Simulation summary

crystal	symmetry	system	theory	calculated band gap [eV]
In4HgSeTe2	P2/m	external pressure of 4 GPa	LDA	0.00
TaNb3C2Sb2	P3m1	-	r2SCAN+SOC	0.00